DFT results

Q: What does r2SCAN+rVV10 give for Cl4 In1 Y1 (space group P2/c, no. 13)?
A: The theoretical band-gap energy is 3.57 eV.

Q: What does DFT (r2SCAN) give for ZrBeGa (space group P63/mmc)?
A: The magnetic moment is 0.00 μ_B/atom.

Task: estimate the DFT (r2SCAN) result for Co1 F3 La2 O3 (space group C2/c, no. 15).
Answer: D_calc 6.35 g/cm³, formation energy with respect to competing phases 167 meV atom⁻¹ and cohesive energy of the solid 5.92 eV/atom

Task: estimate the r2SCAN with independent particles and G0W0's gap, where absorption reaches 1 per μm result for B2 Na3 Nb3 O12 (space group Cc, no. 9) (gap: G0W0, wavelength: 589, thickness: 500) (remark: by direct transitions alone, 0.09 eV above the indirect gap).
Answer: photon energy at which the absorption coefficient reaches 1 μm⁻¹ 5.23 eV

Task: estimate the DFT (PBE) result for Er3O4Br (space group Cmcm) (remark: 4f levels left out).
Answer: theoretical band-gap energy 4.18 eV

Q: What does DFT (PBE) give for Au2 Be2 U1 (space group Fmmm, no. 69)?
A: The formation enthalpy is -0.11 eV/atom.

Q: What does r2SCAN+rVV10 give for Al1 Ba2 Cd3 (space group P6₃/mmc, no. 194)?
A: The magnetic moment is 0.00 μ_B/atom.

Q: What does DFT (r2SCAN) give for TaMoC2 (space group R-3m)?
A: The G-modulus is 205.1 GPa and the Young's modulus is 512 GPa.

Task: estimate the r2SCAN+rVV10 result for I1 Ir1 Th1 (space group P-3m1, no. 164).
Answer: D_calc 9.99 g/cm³, formation energy with respect to competing phases 30 meV atom⁻¹ and cohesive energy of the solid 6.25 eV/atom

Q: What does DFT (r2SCAN) give for scacchite (MnCl₂) (space group R-3m, no. 166)?
A: The largest atomic magnetic moment is 4.45 μ_B, the μ0M is 0.00 T and the energy of the lowest non-ferromagnetic order relative to the ferromagnetic state is -2 meV per magnetic atom.

Q: What does r2SCAN+rVV10 give for Br1 Ni1 O1 (space group Pmmn, no. 59)?
A: The formation enthalpy is -0.76 eV/atom.

Q: What does DFT (r2SCAN) give for Eu1 Ga1 H1 Sn1 (space group P3m1, no. 156) (remark: the magnetic order is undecided)?
A: The largest atomic magnetic moment is 6.74 μ_B, the μ0M is 0.97 T, the absolute value of the spin polarization at EF is 100 % and the energy of the lowest non-ferromagnetic order relative to the ferromagnetic state is 3 meV per magnetic atom.